Calculated properties

Pca2₁ Hf0.5Zr0.5O2 with 6.25% Mg on cation sites, compensated by vacancies on 3.12% of O sites, Hf15Zr15Mg2O62 SQS (one configuration), (111) film, in-plane strain 0% biaxial, single domain, long axis labelled 1, polarization axis labelled 3 with its sense taken from the fluorite parent / DFT (LDA) (remark: not checked against measurements) / effective piezoelectric coefficient d33,f of a clamped film along the film normal: 0.48 pm/V
Pca2₁ HfO2 with 6.25% Al on cation sites, compensated by vacancies on 1.56% of O sites, Hf30Al2O63 SQS (one configuration), (001) film, in-plane strain -1% biaxial, single domain, long axis labelled 1, polarization axis labelled 3 with its sense taken from the fluorite parent / DFT (r2SCAN) (remark: not checked against measurements) / effective piezoelectric coefficient d33,f of a clamped film along the film normal: -2.89 pm/V
Sc-substituted wurtzite AlN (8.33% cation-site substitution), (0001) film, 0% epitaxial strain, one Al44Sc4N48 SQS supercell, single-domain state / DFT (LDA) (remark: not checked against measurements) / effective piezoelectric coefficient d33,f of a clamped film along the film normal: 6.05 pm/V
noncentrosymmetric orthorhombic Pca2₁ polymorph of Hf0.5Zr0.5O2, Hf16Zr16O64 SQS (one configuration), (111) film, in-plane strain -3% biaxial, single domain, long axis labelled 1, polarization axis labelled 3 with its sense taken from the fluorite parent / DFT (r2SCAN) (remark: not checked against measurements) / effective piezoelectric coefficient d33,f of a clamped film along the film normal: -4.24 pm/V
polar orthorhombic (Pca21) HfO2 with Sc on 6.25% of the cation sites and compensating vacancies on 1.56% of the O sites, (001) film at +3% biaxial strain, one quasi-random Hf30Sc2O63 cell, single domain, axis 1 the long one and 3 along the polarization as counted from fluorite / r2SCAN+rVV10 (remark: not checked against measurements) / effective piezoelectric coefficient d33,f of a clamped film along the film normal: -6.84 pm/V
polar orthorhombic (Pca21) ZrO2 with Ce on 6.25% of the cation sites, Zr30Ce2O64 SQS (one configuration), (111) film, in-plane strain +2% biaxial, single domain, long axis labelled 1, polarization axis labelled 3 with its sense taken from the fluorite parent / DFT (LDA) (remark: not checked against measurements) / effective piezoelectric coefficient d33,f of a clamped film along the film normal: -0.60 pm/V
La-substituted wurtzite Al0.75Sc0.25N (16.7% cation-site substitution), (0001) film, -3% epitaxial strain, one Al28Sc12La8N48 SQS supercell, single-domain state / DFT (r2SCAN) (remark: the same calculation in r2SCAN+rVV10 missed its lab check) / effective piezoelectric coefficient d33,f of a clamped film along the film normal: 4.37 pm/V
Pca2₁ HfO2 with 6.25% Gd on cation sites, compensated by vacancies on 1.56% of O sites, Hf30Gd2O63 SQS (one configuration), (001) film, in-plane strain -1% biaxial, single domain, long axis labelled 1, polarization axis labelled 3 with its sense taken from the fluorite parent / DFT (r2SCAN) (remark: not checked against measurements) / effective piezoelectric coefficient d33,f of a clamped film along the film normal: -2.51 pm/V
Mg-Si co-doped wurtzite AlN with 8.33% Mg and 8.33% Si on the cation sites, (0001) film, 0% epitaxial strain, one Al40Mg4Si4N48 SQS supercell, single-domain state / r2SCAN+rVV10 (remark: this method missed its lab check) / effective piezoelectric coefficient d33,f of a clamped film along the film normal: 4.11 pm/V
Ga-substituted wurtzite Al0.67Sc0.33N (8.33% cation-site substitution), (0001) film, +1% epitaxial strain, one Al28Sc16Ga4N48 SQS supercell, single-domain state / DFT (PBEsol) (remark: the same calculation in r2SCAN+rVV10 missed its lab check) / effective piezoelectric coefficient d33,f of a clamped film along the film normal: 18.35 pm/V
Lu-substituted wurtzite AlN (16.7% cation-site substitution), (0001) film, 0% epitaxial strain, one Al40Lu8N48 SQS supercell, single-domain state / r2SCAN+rVV10 (remark: this method missed its lab check) / effective piezoelectric coefficient d33,f of a clamped film along the film normal: 6.37 pm/V
Sc-substituted wurtzite AlN (25% cation-site substitution), (0001) film, 0% epitaxial strain, one Al36Sc12N48 SQS supercell, single-domain state / DFT (r2SCAN) (remark: not checked against measurements) / effective piezoelectric coefficient d33,f of a clamped film along the film normal: 8.67 pm/V
ferroelectric Pca21-phase ZrO2 with uncompensated V_O (1.56% of O sites), (001) film, biaxial misfit strain -2%, Zr32O63 computational cell, one domain, axis 1 longest, P defined relative to fluorite and pointing along axis 3 / DFT (PBEsol) (remark: not checked against measurements) / effective piezoelectric coefficient d33,f of a clamped film along the film normal: -2.98 pm/V
wurtzite GaN with Mg on 16.7% of the cation sites and Si on 16.7% of the cation sites, (0001) film at 0% biaxial strain, one quasi-random Ga32Mg8Si8N48 cell, single domain / r2SCAN+rVV10 (remark: this method missed its lab check) / effective piezoelectric coefficient d33,f of a clamped film along the film normal: 2.55 pm/V
wurtzite GaN with Gd on 50% of the cation sites, stress-free, one quasi-random Ga24Gd24N48 cell, single domain / DFT (LDA) (remark: the same calculation in r2SCAN+rVV10 missed its lab check) / effective piezoelectric coefficient d33,f of a clamped film along c: 13.40 pm/V
Mg-Ti co-doped wurtzite GaN with 16.7% Mg and 16.7% Ti on the cation sites, (0001) film, 0% epitaxial strain, one Ga32Mg8Ti8N48 SQS supercell, single-domain state / DFT (PBEsol) (remark: the same calculation in r2SCAN+rVV10 missed its lab check) / effective piezoelectric coefficient d33,f of a clamped film along the film normal: 4.17 pm/V
Pca2₁ ZrO2 with 6.25% Sc on cation sites, compensated by vacancies on 1.56% of O sites, Zr30Sc2O63 SQS (one configuration), (111) film, in-plane strain -2% biaxial, single domain, long axis labelled 1, polarization axis labelled 3 with its sense taken from the fluorite parent / r2SCAN+rVV10 (remark: not checked against measurements) / effective piezoelectric coefficient d33,f of a clamped film along the film normal: -3.05 pm/V
Mg-Ta co-doped wurtzite AlN with 16.7% Mg and 8.33% Ta on the cation sites, (0001) film, -3% epitaxial strain, one Al36Mg8Ta4N48 SQS supercell, single-domain state / DFT (LDA) (remark: the same calculation in r2SCAN+rVV10 missed its lab check) / effective piezoelectric coefficient d33,f of a clamped film along the film normal: 3.56 pm/V
polar orthorhombic (Pca21) Hf0.5Zr0.5O2 with Ce on 6.25% of the cation sites, (001) film at -3% biaxial strain, one quasi-random Hf15Zr15Ce2O64 cell, single domain, axis 1 the long one and 3 along the polarization as counted from fluorite / DFT (PBEsol) (remark: not checked against measurements; functionals disagree widely) / effective piezoelectric coefficient d33,f of a clamped film along the film normal: -1.41 pm/V
La-substituted wurtzite AlN (16.7% cation-site substitution), (0001) film, -3% epitaxial strain, one Al40La8N48 SQS supercell, single-domain state / DFT (LDA) (remark: the same calculation in r2SCAN+rVV10 missed its lab check) / effective piezoelectric coefficient d33,f of a clamped film along the film normal: 2.80 pm/V
polar orthorhombic (Pca21) Hf0.5Zr0.5O2 with Sb on 18.8% of the cation sites and compensating vacancies on 4.69% of the O sites, stress-free, one quasi-random Hf13Zr13Sb6O61 cell, single domain, axis 1 the long one and 3 along the polarization as counted from fluorite / hybrid DFT (HSE06) (remark: not checked against measurements) / effective piezoelectric coefficient d33,f of a clamped film along c: -5.81 pm/V
B-substituted wurtzite AlN (4.17% cation-site substitution), (0001) film, -2% epitaxial strain, one Al46B2N48 SQS supercell, single-domain state / DFT (PBEsol) (remark: the same calculation in r2SCAN+rVV10 missed its lab check) / effective piezoelectric coefficient d33,f of a clamped film along the film normal: 2.82 pm/V
Pca2₁ ZrO2 with 6.25% In on cation sites, compensated by vacancies on 1.56% of O sites, Zr30In2O63 SQS (one configuration), (001) film, in-plane strain 0% biaxial, single domain, long axis labelled 1, polarization axis labelled 3 with its sense taken from the fluorite parent / r2SCAN+rVV10 (remark: not checked against measurements) / effective piezoelectric coefficient d33,f of a clamped film along the film normal: -3.59 pm/V
Pca2₁ ZrO2 with 6.25% Er on cation sites, compensated by vacancies on 1.56% of O sites, Zr30Er2O63 SQS (one configuration), (111) film, in-plane strain 0% biaxial, single domain, long axis labelled 1, polarization axis labelled 3 with its sense taken from the fluorite parent / DFT (PBEsol) (remark: not checked against measurements) / effective piezoelectric coefficient d33,f of a clamped film along the film normal: -1.55 pm/V
polar orthorhombic (Pca21) HfO2 with uncompensated vacancies on 1.56% of the O sites, (111) film at -2% biaxial strain, Hf32O63 cell, single domain, axis 1 the long one and 3 along the polarization as counted from fluorite / r2SCAN+rVV10 (remark: not checked against measurements) / effective piezoelectric coefficient d33,f of a clamped film along the film normal: -2.36 pm/V
polar orthorhombic (Pca21) Hf0.5Zr0.5O2 with Lu on 6.25% of the cation sites and compensating vacancies on 1.56% of the O sites, (111) film at +2% biaxial strain, one quasi-random Hf15Zr15Lu2O63 cell, single domain, axis 1 the long one and 3 along the polarization as counted from fluorite / r2SCAN+rVV10 (remark: not checked against measurements) / effective piezoelectric coefficient d33,f of a clamped film along the film normal: 0.26 pm/V
polar orthorhombic (Pca21) HfO2 with Be on 3.12% of the cation sites and compensating vacancies on 1.56% of the O sites, (111) film at +2% biaxial strain, one quasi-random Hf31BeO63 cell, single domain, axis 1 the long one and 3 along the polarization as counted from fluorite / DFT (PBEsol) (remark: not checked against measurements) / effective piezoelectric coefficient d33,f of a clamped film along the film normal: 0.09 pm/V
wurtzite GaN with Mg on 8.33% of the cation sites and Si on 8.33% of the cation sites, (0001) film at 0% biaxial strain, one quasi-random Ga40Mg4Si4N48 cell, single domain / DFT (PBEsol) (remark: the same calculation in r2SCAN+rVV10 missed its lab check) / effective piezoelectric coefficient d33,f of a clamped film along the film normal: 2.18 pm/V
noncentrosymmetric orthorhombic Pca2₁ polymorph of ZrO2, (101) film, -2% biaxial strain, single domain, axis 1 = long axis, axis 3 ∥ P (fluorite reference) / DFT (r2SCAN) (remark: not checked against measurements) / effective piezoelectric coefficient d33,f of a clamped film along the film normal: -6.86 pm/V
polar orthorhombic (Pca21) ZrO2 with Ca on 3.12% of the cation sites and compensating vacancies on 1.56% of the O sites, (001) film at -2% biaxial strain, one quasi-random Zr31CaO63 cell, single domain, axis 1 the long one and 3 along the polarization as counted from fluorite / DFT (LDA) (remark: not checked against measurements; functionals disagree widely) / effective piezoelectric coefficient d33,f of a clamped film along the film normal: -2.67 pm/V
Pca2₁ ZrO2 with 6.25% Sr on cation sites, compensated by vacancies on 3.12% of O sites, Zr30Sr2O62 SQS (one configuration), (001) film, in-plane strain +2% biaxial, single domain, long axis labelled 1, polarization axis labelled 3 with its sense taken from the fluorite parent / DFT (LDA) (remark: not checked against measurements) / effective piezoelectric coefficient d33,f of a clamped film along the film normal: -6.87 pm/V
Pca2₁ Hf0.5Zr0.5O2 with 3.12% Ba on cation sites, compensated by vacancies on 1.56% of O sites, Zr16Hf15BaO63 SQS (one configuration), (111) film, in-plane strain -2% biaxial, single domain, long axis labelled 1, polarization axis labelled 3 with its sense taken from the fluorite parent / DFT (PBEsol) (remark: not checked against measurements) / effective piezoelectric coefficient d33,f of a clamped film along the film normal: -3.93 pm/V